Computed values

Within ωB97M-V//ωB97X-D3(BJ), gaseous FeF2 (name: iron difluoride) is found to have a contribution of iron 4s atomic orbitals to the molecular orbital holding the excess electron in the relaxed anion of 58 %, a contribution of iron 3d atomic orbitals to the molecular orbital holding the excess electron in the relaxed anion of 38 % and a √⟨r²⟩ of the excess-electron orbital at the anion's equilibrium structure of 1.8 Å.

gaseous Fe(C4H6) (name: (butadiene)iron) was studied in ωB97M-V//ωB97X-D3(BJ) (remark: a ground state's spin is unsure; spin-contaminated), where its contribution of iron 4s atomic orbitals to the molecular orbital holding the excess electron in the relaxed anion equals 44 %, its contribution of iron 3d atomic orbitals to the molecular orbital holding the excess electron in the relaxed anion equals 34 %, its added-electron orbital character not attributable to occupied free-atom shells (geometry-optimized anion) equals 18 % and its √⟨r²⟩ of the excess-electron orbital at the anion's equilibrium structure equals 2.1 Å.